Simulation summary

crystal, system, theory, remark, result
Mo thermal ALD process MoO2I2/CH3CH2I/H2 on Mo(110), "doses: 10 Pa for 2 s then 100 Pa for 10 s then 100 Pa for 10 s, with 5 s purges", a mean-field microkinetic model on rev-vdW-DF2 (worse than guessing on published processes), "this model missed its lab check; saturation is unsure, as dense layers rebuild the surface; no growth of Mo; that may be false, as this functional puts deposition too far uphill", "net GPC (Mo, 100 °C) 0.00 atoms/nm²; net GPC (Mo, 300 °C) 0.00 atoms/nm²"
low-density amorphous InGaZnO4 (4.75 g/cm³), nearest metal to an H on metal at an O vacancy holding two H (charge 0), HSE06 on r2SCAN geometries, such values missed their lab check; a learned potential made the glass, absolute ⁷¹Ga C_Q (highest of 6 sites where that metal is Ga) 38.8 MHz; 1σ spread in the absolute ⁷¹Ga quadrupole coupling constant C_Q across 6 sites where the atom is Ga 9.9 MHz
gas-phase reaction WCl2(NMe2)4 → WCl2(NMe2)3 + NMe2, -, ωB97M-V//PBE0-D3(BJ), not checked against measurements, ΔH_diss(298 K) of the bond 169.9 kJ mol⁻¹; Gibbs free energy of reaction at 298 K and 1 bar 108 kJ mol⁻¹; Gibbs free energy of reaction at 500 K and 1 bar 67 kJ mol⁻¹; Gibbs free energy of reaction at 700 K and 1 bar 28 kJ mol⁻¹
gas-phase dissociative electron attachment e⁻ + CoCl(tmeda) → Co(tmeda) + Cl⁻, tmeda: tetramethylethylenediamine, r2SCAN-D4//ωB97X-D3(BJ), not checked against measurements; a ground state's spin is unsure, thermodynamic threshold energy at 0 K 1.55 eV
sapphire (Al2O3), "Ge–O complex (Ge_Al–O_i), charge -3, atom: Ge with 7 O at 1.98 to 2.54 Å, part of the defect", DFT-r2SCAN, -, ground-state q_Bader(Ge) 1.35 e
Si, "C at an interstitial site (C_i), charge +1, spin 1/2, about C2v symmetry, nucleus: Si with 4 Si at 2.34 to 2.36 Å, 5.32 Å from the atom with the most spin, mean of 4 alike", PBEsol on HSE06 geometries, another electronic state than HSE06's; the isotropic part lacks core polarization, ²⁹Si isotropic hf coupling (A_xx + A_yy + A_zz)/3 -4.00 MHz; silicon-29 dipolar hyperfine coupling constant (A∥ − A_iso)/2 -1.11 MHz
amorphous In-Ga-Zn oxide (In:Ga:Zn = 3:1:2), "O atom (of a hydroxyl; neighbours Zn at 2.01 Å (which has 5 O), Zn at 2.04 Å (4 O), Zn at 2.08 Å (5 O); H at 1.007 Å; 1.01 Å from the defect) at interstitial H (charge +1; as a hydroxyl; nearest metals Zn at 2.3 Å, Zn at 2.3 Å, Zn at 2.5 Å, In at 2.6 Å and In at 2.7 Å)", DFT-r2SCAN, "not checked against measurements; a learned potential made the glass; without the cell's charged background, about 0.2 eV higher per unit of positive charge; with the core hole its sign may differ", initial-state O 1s core-level binding energy shift relative to the O average in the defect-free film 0.11 eV; initial-state O 1s core-level shift (CLS) from the same atom's binding energy in the pristine structure 0.79 eV
amorphous InGaZnO_x (In/Ga/Zn molar ratio 1/1/4), interstitial H (charge -1; with two electrons trapped on metals), DFT-r2SCAN, "not checked against measurements; a learned potential made the glass; without the cell's charged background, about 0.2 eV higher per unit of positive charge; with the core hole its sign may differ; most sites may ionize in a larger cell; some sites aren't minima in HSE06; some sites include a lasting rearrangement of the glass; most sites are probably less stable than at charge +1", "initial-state O 1s BE shift (avg. over non-OH O within 4 Å of the defect vs. same atoms without it, avg. of 16 sites) -0.06 eV; initial-state O 1s core-level shift (CLS) in binding energy, averaged over non-OH O within a 4 Å radius of the defect versus the same atoms in the pristine host, lowest among 16 defect sites -0.21 eV; O 1s core-level shift ΔE_B in the initial-state approximation, averaged over O within 4 Å of the defect excluding hydroxyl groups and referenced to those atoms without the defect (highest value among 16 sites) 0.12 eV"